Computed values

An O atom (bonded to 1 In, 1 Ga and 1 Zn; 3.13 Å from the defect) at an O vacancy with one H 2.8 Å away (charge -1; as H on metal; the missing O was bonded to 2 Ga and 2 Zn; the metals nearest to the vacant site are Ga at 1.5 Å, Ga at 1.6 Å, Zn at 2.5 Å, Zn at 2.8 Å and Ga at 3.6 Å) in low-density non-crystalline InGaZnO4 (mass density 5.24 g/cm³) was studied in r2SCAN (remark: such values missed their lab check; a learned potential made the glass; metals trap two of the electrons, and in HSE06 such forms are almost never as stable as charge +1), where its ¹⁷O C_Q equals -5.56 MHz and its quadrupolar asymmetry equals 0.75. An O atom (bonded to 1 Ga and 2 Zn; 3.56 Å from the defect) at interstitial H (charge -1; as H on metal; nearest metals In at 1.8 Å, In at 1.9 Å, Zn at 3.0 Å, In at 3.2 Å and Ga at 3.2 Å) in amorphous In-Ga-Zn oxide (In:Ga:Zn = 3:2:1) was studied in LAK on r2SCAN geometries (remark: such values missed their lab check; a learned potential made the glass; usually not the lowest form at this charge; includes a lasting rearrangement of the glass), where its ¹⁷O C_Q equals 4.26 MHz. Within r2SCAN, an O atom (bonded to 1 In and 2 Ga at 1.86 to 2.24 Å) in amorphous In-Ga-Zn-O (In:Ga:Zn = 1:3:2) (no defects, quench #8) (remark: such values missed their lab check; a learned potential made the glass) is found to have a ¹⁷O C_Q of 3.68 MHz and a quadrupolar asymmetry of 0.67. Within HSE06 on r2SCAN geometries, an O atom (bonded to 1 In and 2 Ga at 1.86 to 2.09 Å) in indium gallium oxide (amorphous, 1 In per 1 Ga) (no defects, quench #8) (remark: such values missed their lab check; a learned potential made the glass) is found to have a ¹⁷O C_Q of 6.03 MHz. An O atom (bonded to 3 Ga; 2.55 Å from the defect) at an O vacancy with one H 2.0 Å away (charge -1; as H on metal; the missing O was bonded to 3 In; the metals nearest to the vacant site are In at 1.7 Å, In at 1.7 Å, In at 2.2 Å, Ga at 3.6 Å and Ga at 3.6 Å) in amorphous In-Ga-Zn-O (In:Ga:Zn = 3:1:2) was studied in HSE06 on r2SCAN geometries (remark: such values missed their lab check; a learned potential made the glass; metals trap two of the electrons, and in HSE06 such forms are almost never as stable as charge +1), where its ¹⁷O C_Q equals 6.17 MHz. An O atom (bonded to 1 In and 3 Zn; 3.60 Å from the defect) at an O vacancy holding two H (charge 0; as one H on metal and a hydroxyl; the missing O was bonded to 2 In and 1 Ga; nearest metals Ga at 1.9 Å, In at 2.3 Å, In at 2.5 Å, Zn at 3.2 Å and Zn at 3.8 Å) in amorphous In-Ga-Zn-O (In:Ga:Zn = 5:1:6) was studied in r2SCAN (remark: such values missed their lab check; a learned potential made the glass; it may ionize in a larger cell), where its ¹⁷O C_Q equals 3.56 MHz and its quadrupolar asymmetry equals 0.61. Within HSE06 on r2SCAN geometries, an O atom (bonded to 1 In and 3 Zn; 3.86 Å from the defect) at interstitial H (charge +1; as a hydroxyl; nearest metals Zn at 2.4 Å, Zn at 2.5 Å, In at 2.6 Å, In at 2.7 Å and In at 2.7 Å) in amorphous In-Zn oxide (In:Zn = 1:3) (remark: such values missed their lab check; a learned potential made the glass) is found to have a ¹⁷O C_Q of 2.17 MHz. An O atom (bonded to 2 In and 1 Zn at 1.94 to 2.17 Å) in indium zinc oxide (amorphous, 1 In per 5 Zn) (no defects, quench #5) was studied in r2SCAN (remark: such values missed their lab check; a learned potential made the glass), where its ¹⁷O C_Q equals 3.81 MHz and its quadrupolar asymmetry equals 0.26. Within LAK on r2SCAN geometries, an O atom (bonded to 1 In, 1 Ga and 1 Zn; 3.63 Å from the defect) at an O vacancy holding one H (charge +1; as H on metal; the missing O was bonded to 1 In, 1 Ga and 2 Zn; nearest metals Zn at 1.9 Å, Zn at 1.9 Å, In at 2.2 Å, Ga at 2.5 Å and Ga at 3.6 Å) in amorphous In-Ga-Zn-O (In:Ga:Zn = 1:4:1) (remark: such values missed their lab check; a learned potential made the glass) is found to have a ¹⁷O C_Q of 5.12 MHz. An O atom (bonded to 1 In and 2 Ga; 2.32 Å from the defect) at interstitial H (charge -1; as a hydroxyl; nearest metals Ga at 2.4 Å, Ga at 2.6 Å, In at 2.6 Å, Ga at 2.7 Å and In at 3.0 Å) in indium gallium oxide (amorphous, 1 In per 2 Ga) was studied in r2SCAN (remark: such values missed their lab check; a learned potential made the glass; metals trap two of the electrons, and in HSE06 such forms are almost never as stable as charge +1), where its ¹⁷O C_Q equals 5.10 MHz and its quadrupolar asymmetry equals 0.61. An O atom (bonded to 1 In, 1 Ga and 2 Zn at 1.87 to 2.12 Å) in amorphous In-Ga-Zn-O (In:Ga:Zn = 3:1:1) (no defects, quench #5) was studied in r2SCAN (remark: such values missed their lab check; a learned potential made the glass), where its ¹⁷O C_Q equals -2.07 MHz and its quadrupolar asymmetry equals 0.28. An O atom (of a hydroxyl; neighbours Zn at 1.90 Å (which has 4 O), Zn at 2.03 Å (4 O), Zn at 2.19 Å (4 O); H at 1.001 Å; 1.0 Å from the defect) at interstitial H (charge -1; as a hydroxyl; nearest metals Zn at 2.4 Å, Zn at 2.5 Å, Zn at 2.6 Å, Zn at 2.7 Å and In at 2.8 Å) in amorphous In-Ga-Zn-O (In:Ga:Zn = 1:1:2) was studied in HSE06 on r2SCAN geometries (remark: such values missed their lab check; a learned potential made the glass; it may ionize in a larger cell; metals trap two of the electrons, and in HSE06 such forms are almost never as stable as charge +1; the sign means little, as η is near 1), where its ¹⁷O C_Q equals 4.57 MHz and its quadrupolar asymmetry equals 0.92.